Calculated properties

The (11-20) face of rubidium hexafluorobismuthate (RbBiF6) (R-3) (7.8 Å thin film) was studied in DFT (r2SCAN), where its E_vac − E_CBM equals 6.2 eV.

Within DFT (r2SCAN), the (010) surface of Pb6S2SeTe3 (C2/m) (6.6 Å film) is found to have an E_vac − E_CBM of 4.3 eV.

Within DFT (PBEsol), a sheet of Sr2ZnO2I2 (I4/mmm) (2 layers) is found to have an E_vac − E_CBM of 3.7 eV.

Within DFT (LDA), the (100) face of CsAuS (Cmcm) (10.4 Å thin film) is found to have an E_vac − E_CBM of 2.7 eV.

The (010) face of Sr2HfBiO6 (P21/c) (11.9 Å thin film) was studied in r2SCAN+rVV10, where its E_vac − E_CBM equals 3.7 eV.

Within r2SCAN+D3(BJ), a 2D slab of Ga2TeSe (C2/m) (1 monolayer) is found to have an E_vac − E_CBM of 3.8 eV.

Within DFT (LDA), the (100) face of KLiZnTe2 (C2/m) (18.0 Å thin film) is found to have an E_vac − E_CBM of 2.6 eV.

Within DFT (LDA), the (100) face of Rb2CaSn2Se4 (C2/m) (7.7 Å thin film) is found to have an E_vac − E_CBM of 3.4 eV.

The (11-20) surface of GaAl3As3Sb (P3m1) (10.2 Å film) was studied in DFT (LDA), where its E_vac − E_CBM equals 4.0 eV.

Within HISS, the (001) surface of Rb2CaBr4 (C2/m) (8.1 Å film) is found to have an E_vac − E_CBM of 1.3 eV.

Within rVV10, a 2D slab of VSnS4 (P2/c) (1 monolayer) is found to have an E_vac − E_CBM of 6.0 eV.

Within DFT (r2SCAN), the (11-20) face of SrPb2Te3 (P-3m1) (4.6 Å thin film) is found to have an E_vac − E_CBM of 2.7 eV.

Within HISS+SOC, a 2D slab of ZrOTe (P4/nmm) (1 monolayer) is found to have an E_vac − E_CBM of 4.2 eV.

Within hybrid DFT (HSE06), the (100) surface of AgCuAl2Te4 (I-42m) (9.1 Å film) is found to have an E_vac − E_CBM of 4.1 eV.

Within DFT (PBEsol), the (100) surface of In2AlNAs2 (I-4m2) (4.0 Å film) is found to have an E_vac − E_CBM of 4.3 eV.

Within DFT (r2SCAN), a N atom occupying an O lattice site (N_O) (1-fold site) in a sheet of cupric sulfate (CuSO4) (on 1 of 16 sublattice sites) (remark: not the ground state; doubtful) is found to have an E_vac − E_CBM of 7.4 eV.

The (100) surface of MgHg4SeTe4 (Imm2) (4.6 Å film) was studied in AM05, where its E_vac − E_CBM equals 3.5 eV.

A (001) film of KMnO4 (about 11 Å thick, with S for the outermost O) was studied in HISS, where its E_vac − E_CBM equals 5.5 eV.

The (11-20) face of NaCd4P3 (R-3m) (6.5 Å thin film) was studied in PBEsol+D3(BJ), where its E_vac − E_CBM equals 4.4 eV.

The (100) face of Cd5Se4Te (I-4) (14.6 Å thin film) was studied in hybrid DFT (HSE06), where its E_vac − E_CBM equals 4.5 eV.

A sheet of Sn2SSe3 (P-1) (2 layers) was studied in rev-vdW-DF2, where its E_vac − E_CBM equals 5.7 eV.

The (110) surface of MgZn2O3 (C2221) (12.9 Å film) was studied in DFT (r2SCAN), where its E_vac − E_CBM equals 4.5 eV.

A 2D slab of arsenious oxide (As2O3) (C2) (layer count 4) was studied in HSE06+D3, where its E_vac − E_CBM equals 1.8 eV.

The (101) surface of BaCaPb (P4/nmm) (4.4 Å film) was studied in DFT (r2SCAN), where its E_vac − E_CBM equals 2.1 eV.